Q: What does r2SCAN give for the (0001) facet of Yb-Ni compound YbNi₃ (space group R-3m) (terminated by Yb over 3 Ni)?
A: The vacuum work function is 2.3 eV.